Simulation summary

1. Al<sub>4</sub>SnO<sub>8</sub> (space group C2/m, #12): r2SCAN meta-GGA static dielectric constant ε<sub>0</sub> 8.2
2. RbBrF<sub>2</sub> (space group P6<sub>3</sub>/mmc, #194): DFT (PBEsol) static dielectric constant ε<sub>0</sub> 5.4
3. MgB<sub>2</sub>GeN<sub>4</sub> (space group I-42m, #121): r2SCAN meta-GGA static dielectric constant ε<sub>0</sub> 11.4
4. AlSb3Nb4O16 (space group P1): r2SCAN meta-GGA static dielectric constant ε<sub>0</sub> 24.8
5. Sc2S2Te (space group Immm): DFT (PBEsol) (remark: doubtful) static dielectric constant ε<sub>0</sub> 22.4
6. Sr<sub>4</sub>MgSe<sub>5</sub> (space group R-3m, #166): DFT (PBEsol) static dielectric constant ε<sub>0</sub> 13.1
7. CuBOSe (space group Cc, #9), at 3 GPa: r2SCAN meta-GGA static dielectric constant ε<sub>0</sub> 15.4
8. Ga<sub>2</sub>BP<sub>3</sub> (space group I-4m2, #119): DFT (PBEsol) (remark: doubtful) static dielectric constant ε<sub>0</sub> 12.6
9. Na<sub>3</sub>Ba<sub>3</sub>P<sub>2</sub>Sb (space group P-62m, #189): DFT (PBEsol) (remark: doubtful) static dielectric constant ε<sub>0</sub> 23.0
10. SnC (space group P3m1): r2SCAN meta-GGA (remark: doubtful) static dielectric constant ε<sub>0</sub> 13.2
11. CaTi2O4-type MgAl<sub>2</sub>O<sub>4</sub>, +2.25% uniaxial strain along [100]: DFT (PBEsol) static dielectric constant ε<sub>0</sub> 16.9; vs lab value: unstrained MgAl2O4 (Fd-3m): static permittivity 8.2
12. Li2GeSe2Te (space group Imm2), -1.5% biaxial strain in the (001) plane: r2SCAN meta-GGA static dielectric constant ε<sub>0</sub> 8.1
13. SiGeO4 (space group C2/c): DFT (PBEsol) static dielectric constant ε<sub>0</sub> 7.0
14. ScGaAl<sub>2</sub>N<sub>4</sub> (space group Pmm2, #25), +2% biaxial strain in the (001) plane, other dimensions held: r2SCAN meta-GGA static dielectric constant ε<sub>0</sub> 10.3
15. MgGeP2 (space group I-42d), +2.4% uniaxial strain along [001]: DFT (PBEsol) static dielectric constant ε<sub>0</sub> 12.1
16. Au3TaSSe3 (space group R3m): DFT (PBEsol) (remark: doubtful) static dielectric constant ε<sub>0</sub> 8.9
17. B3 BeSe: r2SCAN meta-GGA static dielectric constant ε<sub>0</sub> 7.5
18. RbLiGeF<sub>6</sub> (space group P312, #149), on the lattice of CsLiGeF6: r2SCAN meta-GGA static dielectric constant ε<sub>0</sub> 6.1
19. Cu<sub>2</sub>SiS<sub>3</sub> (space group Cmc2<sub>1</sub>, #36), -2% uniaxial strain along [100]: r2SCAN meta-GGA static dielectric constant ε<sub>0</sub> 9.6
20. Sr<sub>2</sub>CdO<sub>3</sub> (space group Immm, #71): r2SCAN meta-GGA static dielectric constant ε<sub>0</sub> 31.6
21. Li2BaSrAs2 (space group P-3m1): N12 (remark: doubtful) static dielectric constant ε<sub>0</sub> 32.6
22. RbKO (space group F-43m): DFT (PBEsol) static dielectric constant ε<sub>0</sub> 9.5
23. MgAl<sub>2</sub>GeO<sub>6</sub> (space group R3, #146): DFT (PBEsol) static dielectric constant ε<sub>0</sub> 10.8
24. BaSr<sub>3</sub>Mg<sub>2</sub>As<sub>4</sub> (space group Cm, #8): r2SCAN meta-GGA static dielectric constant ε<sub>0</sub> 14.6